DFT results

## trigonal ScGaN2 (#156), (11-20)-oriented surface, film thickness 6.7 Å
r2SCAN meta-GGA results
theoretical smallest direct gap: 2.386 eV